Computed values

According to GGA-PBEsol, CoCuAl2 [P4/mmm, #123] has a lattice constant a of 2.853 Å, a lattice parameter c of 5.926 Å, a mass density of 6.075 g/cc, an average nearest-neighbor distance of 2.477 Å and a smallest interatomic separation of 2.450 Å. At the EAM (force field) level, FeCo2Pt [Pmmm, #47] shows a lowest optical-branch frequency at the BZ center (negative for an imaginary mode) of 75.05 1/cm. At the PET-MAD-S 1.6 (machine-learned potential) level, a (11-20)-oriented In3P2As surface [P3m1, #156] (6.4 Å film) shows a surface energy per unit area of 0.7 J m⁻². At the EAM (force field) level, PdPb4 [Ccce, #68] shows a highest Γ-point phonon frequency of the simulation cell of 118.8 1/cm. At the GGA-PBEsol level, Ir on the Pt site in ZrPtSi [Pnma, #62] (12.5% Ir) shows a lattice constant a of 6.574 Å, a b-axis lattice constant of 3.888 Å, a lattice parameter c of 7.526 Å, a mean distance between the dopant and its 4 nearest neighbours of 2.459 Å and a relative variation of the volume per atom of -0.240 %. At the GGA-PBE level, TiNbRu2 [Fm-3m] shows an average DOS within approximately ±0.4 eV of the Fermi level of 0.848 states/eV per atom. According to GGA-PBEsol, a neutral Fe-site vacancy (site 2 of 2) in Fe6GaBi [P-6m2, #187] (24-atom cell, from the pure elements) has an E_form of 0.6 eV. At the PBE0@PBE level, a (11-20)-oriented Li2NbBiO6 surface [R-3, #148] (10.5 Å film) shows a calculated minimum direct energy gap of 2.981 eV. At the GGA-PBEsol level, the (100) surface of MnP-type NiSi [Pnma] (7.7 Å film) (remark: doubtful) shows an average DOS within approximately ±0.2 eV of the Fermi level of 0.575 states/eV per atom. According to HSE, a sheet of Mo2S3Se (remark: doubtful) has an electron affinity χ of 3.9 eV. According to GGA-PBEsol, a (11-20)-oriented In2CS surface [P3m1, #156] (7.6 Å film) has an electron affinity χ of 4.5 eV. According to DFT-LDA, a (110)-oriented CuAu-type NiPt surface (7.6 Å film) has a magnetic moment of 0.4 μB per atom. According to SevenNet-0+D3(BJ) (machine-learned potential), ordered In0.2Ga0.4Al0.4P [Imm2, #44] has a formation energy per atom of -0.4 eV atom⁻¹. At the PBEsol+D3 level, a (11-20)-oriented AuCuSn2 surface [P-3m1, #164] (8.5 Å film) shows a calculated energy band gap of 0.0 eV. At the DFT-LDA level, a (001)-oriented film of NaCl (about 14 Å thick, with Li for the outermost Na) shows an E_vac − E_VBM of 7.1 eV. At the DFT-LDA level, the (100) surface of In2GaTe3 [Immm] (4.3 Å film) shows a calculated energy band gap of 0.0 eV. According to rev-vdW-DF2, a neutral Te-site vacancy (site 4 of 7) in ScGeBi3Te7 [P3m1, #156] (36-atom cell, from the pure elements) (remark: doubtful) has an E_form of 1.3 eV. At the GGA-PBE level, the (11-20) surface of h-MgO [P63/mmc] (10.5 Å film) shows an E_vac − E_VBM of 5.2 eV. Experiment gives MgO (Fm-3m) an ionisation energy of 9.1 eV (UPS). At the SevenNet-l3i5 (machine-learned potential) level, Pb substituting for Ti in HfTiN [Cmmm] (1 in 8) shows an energy of substitution of 3.2 eV. At the GGA-PBEsol level, a (100)-oriented film of InSb (about 8 Å thick, with P for the outermost Sb) shows an average nearest-neighbor distance of 2.878 Å, a thickness t measured between outermost atomic centres of 5.318 Å and a distance from a substituted site to the nearest host atom in the film of 2.732 Å. According to GGA-PBEsol, Au on the Cu site in cubic KCuF3 (25% Au) has an average DOS within approximately ±0.4 eV of the Fermi level of 0.297 states/eV per atom. At the GGA-PBEsol level, the (111) surface of cubic BaCl2 [Fm-3m] (4.3 Å film) shows a surface energy per unit area of 0.2 J m⁻². At the GGA-PBE level, ordered Mg0.5Zn0.5SiN2 [Pc, #7] shows a mean nearest-neighbour (NN) distance of zinc for a coordination number of 4 of 2.078 Å and a mean nearest-neighbour (NN) distance of magnesium for a coordination number of 4 of 2.095 Å. According to GGA-PBEsol, Ti3InO6 [R3, #146] has an average DOS within approximately ±0.4 eV of the Fermi level of 0.555 states/eV per atom, a spin polarisation in the vicinity of the Fermi level of 54.24 %, a maximum local spin moment of 0.641 Bohr magnetons and an E_mix (ref. In2O3 and Ti2O3, both R-3c) of 102.5 meV/atom.